DFT results

Crystal  Space group  System  Theory  Remark  Result
La2TlO4F  C2/m  -  B3PW91  -  computed Eg^dir 3.407 eV
Na2PbI4  Cmmm  -  DFT (LDA)  doubtful: it includes the strain energy of another functional's geometry  heat of formation -1.26 eV/atom
AgPbSb  F-43m  -  DFT-PBEsol  -  isotropic shear modulus μ (Hill approximation) 17.14 GPa; Hill Young's modulus EH 47.19 GPa; single-crystal elastic constant C11 100.9 GPa; single-crystal elastic constant C12 45.21 GPa; single-crystal elastic constant C44 12.25 GPa; ν_VRH 0.377
NbRuSi  I4mm  -  TM  -  heat of formation -0.63 eV/atom
Sc4HfTiCo6  I4/mmm  -  DFT-r2SCAN  doubtful  electronic density of states near the Fermi level (within about 0.4 eV) 0.385 states/eV per atom; DOS spin polarization near EF 41.66 %; highest spin magnetic moment among all atomic sites 1.180 Bohr magnetons
HfZr4S3Se7  P3m1  -  CHGNet 0.3.0+D3(BJ) (machine-learned potential)  -  lowest zone-centre optic mode frequency (negative when imaginary) 10.25 cm-1
Ca4As2ClI  R-3m  -  DFT-PBEsol  -  computed band-gap energy 1.31 eV
V2Zn5In  C222  -  v2-sregTM  -  electronic density of states near the Fermi level (within about 0.2 eV) 0.406 states/eV per atom; DOS spin polarization near EF -87.11 %; highest spin magnetic moment among all atomic sites 2.047 Bohr magnetons
Na3PSe4 (sodium tetraselenophosphate)  Pmn2_1  constrained to the Ag3PSe4 lattice  PET-MAD-S 1.6 (machine-learned potential)  without LO-TO splitting  highest-frequency Γ mode without LO–TO splitting 464 cm-1
YZrIn  P6_3/mmc  -  rev-vdW-DF2  -  electronic density of states near the Fermi level (within about 0.2 eV) 1.481 states/eV per atom
cinnabar-type mercury oxide  -  (11-20) biaxial strain, ε = +3%  r2SCAN+D3(BJ)  without LO-TO splitting  highest-frequency Γ mode without LO–TO splitting 608 cm-1
ordered Sn0.5Ge0.5O  P2_1  -  DFT-r2SCAN  -  mean atomic volume 16.3 Å^3/atom
MgScCu2  Fm-3m  (111) biaxial strain, ε = +2%  DFT-HSE06  -  electronic density of states near the Fermi level (within about 0.2 eV) 0.583 states/eV per atom; Fermi velocity averaged over the Fermi surface 5.803 10⁵ m/s; ΔE vs. the undeformed cell 6.393 meV atom⁻¹; average in-plane stress (σxx + σyy)/2 (tensile > 0) 2.871 GPa
CsLiTeCl6  P312  -  r2SCAN+D4  -  heat of formation -1.43 eV/atom
NbRh  P4/mmm  (100) biaxial strain, ε = +0.8%  SevenNet-l3i5 (machine-learned potential)  without LO-TO splitting  highest-frequency Γ mode without LO–TO splitting 158 cm-1
Sr2Co3Ge  R-3m  -  DFT-HSE06  doubtful: the cell isn't fully relaxed  computed band-gap energy 0.00 eV